Simulation summary

formula & symmetry & system & functional & remark & result \\
\hline
Pu2C3-type lanthanum sesquicarbide & - & after r2SCAN structural relaxation & PBEsol & - & ballistic conductance per area (across the (001) plane) 0.171 ×10¹⁵ S/m²; ballistic conductance per area (across the (110) plane) 0.173 ×10¹⁵ S/m²; ballistic conductance per area (across the (111) plane) 0.173 ×10¹⁵ S/m² \\
GaF$_3$ bulk phase & R-3c & etch reaction GaF3(s) + 2 PMe3(g) → GaF3(PMe3)2(g) & HSE06-D3(BJ)//r2SCAN+rVV10 & only r2SCAN+rVV10 has a lab check's verdict & overall reaction energy per atom removed 0.03 eV \\
diamond cubic Si & Fd-3m & Mn on Si's site, charge -1, spin 2, about Cs symmetry, nucleus: Si with 4 Si at 2.33 to 2.36 Å, 3.94 Å from the atom with the most spin & r2SCAN on HSE06 geometries & may be spin-contaminated; the isotropic part lacks core polarization & isotropic ²⁹Si hyperfine coupling a -6.99 MHz; axial ²⁹Si hyperfine coupling b (A∥ = a + 2b) -0.74 MHz \\
gaseous AlMe(OH2) & - & name: aqua(methyl)aluminium & CCSD(T)//ωB97X-D3(BJ) & not checked against measurements; more diffuse functions might bind the anion more; the ion is at best metastable & anion vertical detachment energy (the anion is in loosely held pieces) 0.33 eV \\
Si–Ge bond cleavage in SiH$_2$(GeH$_3$)-GeH$_3$ (SiGe cluster model) by HF with acetic acid in aqueous solution & - & associative route in 1 M pre-associated etchant with 3 extra explicit solvent waters & r2SCAN-D4/SMD//B3LYP-D4 & this method missed its lab check; the change with temperature is unreliable; ωB97M-V's barriers for Ge and SiGe are far above those from measured etch rates & log10 of the Eyring rate per bond in s⁻¹ (80 °C, 1 mol/L of preassociated etchant) -2.6 \\
reaction HfNBr* + H* → HfN* + HBr* on Hf/N-terminated HfN(100) & - & - & RPBE//rev-vdW-DF2 & the program warned about an electronic state; freeing the products takes more than this barrier; only an estimate, as no saddle converged; a reactant or product has no intact minimum & activation barrier from the separately adsorbed reactants 2.94 eV \\
amorphous InGaZnO_x (In/Ga/Zn molar ratio 3/1/1) & - & O atom (bonded to 2 In and 1 Zn; 3.55 Å from the defect) at interstitial H (charge -1; as H on metal; nearest metals In at 1.9 Å, In at 2.1 Å, In at 2.9 Å, In at 3.2 Å and In at 3.7 Å) & LAK on r2SCAN geometries & such values missed their lab check; a learned potential made the glass; usually not the lowest form at this charge; includes a lasting rearrangement of the glass & quadrupole coupling C_Q of ¹⁷O 4.59 MHz \\
gas-phase electron-impact dissociative ionization e + AlH(NH$_2$) → Al(NH$_2$)⁺ + H + 2e & - & - & PBE0-D3(BJ)//ωB97X-D3(BJ) & not checked against measurements & thermochemical threshold energy at 0 K 10.14 eV \\
initially adsorbate-free monoclinic HfO$_2$(001) (restructured, HBr uptake of 2.8 molecules nm⁻²) & - & in-plane supercell area: 1.05 nm2 & RPBE//r2SCAN+rVV10 & - & shift of the vacuum level from the unmodified surface (against the potential deep in the slab) 0.24 eV \\
amorphous Si$_{40}$O$_{40}$N$_{18}$C$_{10}$H$_{14}$ cell representing SiOCN with 11 at.% H & - & reaction Si-C + H2 → Si-H + H-C of one molecule with one Si-C bond, for one 1.98 Å Si–C bond selected for low product energy, attacked Si coordinated by 3 O and 1 C, leaving C by 2 H and 2 Si, at 101°, 102° and 140° to the breaking bond & r2SCAN on r2SCAN+rVV10 geometries & barely checked against measurements; the glass is a bond-switching model; other bonds change too; probably about 0.2 eV too low, to judge by coupled cluster on molecules & transition-state energy (relative to the free gas and the empty glass) 2.08 eV; activation barrier (from the molecule's lowest state beside the bond) 2.13 eV \\
sinoite (disilicon dinitride oxide) & - & vacancy–H defect pair (Vac$_\text{O}$–H$_\text{i}$), charge -1, atom: Si with 1 H at 1.55 Å, 3 N at 1.79 to 2.02 Å and 1 Si at 2.45 Å, 1.2 Å from the defect & HSE06 ΔSCF on r2SCAN geometries & such values missed their lab check; the frozen core may make Si's shifts 10 to 20% too large & core-level Si 2p binding-energy shift (relative to the perfect crystal) -1.88 eV \\
WFCl$_4$⁻ + Cl dissociation channel of electron attachment to an isolated WFCl$_5$ molecule & - & - & ωB97M-V//ωB97X-D3(BJ) & not checked against measurements; far from the other functionals & thermochemical threshold energy at 0 K -1.39 eV \\